DFT results

According to DFT (PBE), Mg₃CdSnSiO₈ (R3m) (remark: doubtful: it includes the strain energy of another functional's geometry) has an E_mix (ref. Mg₄SnSiO₈ and Cd₄SnSiO₈, both F-43m) of 34.25 meV per atom.